Simulation summary

| Formula | Symmetry | System | Method | Elastic strain energy [meV/atom] | Mean biaxial stress (tension positive) [GPa] |
|---|---|---|---|---|---|
| orthorhombic ordered KNa0.5Li0.5S0.5Se0.5 | Pmm2, No. 25 | biaxial ε∥ = -0.5%, (100) plane | r2SCAN+D3(BJ) | 0.215 | -0.286 |